Simulation summary

| crystal | space group | theory | V/N [Å3/atom] |
|---|---|---|---|
| Fe7MoP8Se8 | P1 | r2SCAN | 15.1 |
| MgSb6 | P-31m | r2SCAN+rVV10 | 34.9 |